Simulation summary

| Formula | Case | Method | Result |
|---|---|---|---|
| the product complex of the gas-phase protolysis Co(CH2CHCH2)(CO)3 + (CH3)3CNH2 → Co((CH3)3CNH)(CO)3 + CH3CHCH2 | singlet | ωB97X-V | Hirshfeld charge of the first reactant fragment 0.13 e |
| reactant-side complex (gas-phase oxidative addition, Ru(C₆H₆) + PH₃ → RuH(C₆H₆)(PH₂)) | triplet state | ωB97X-D3(BJ) | Hirshfeld charge of the first reactant fragment -0.03 e; net unpaired spin population on the atoms from the first reactant 1.82 |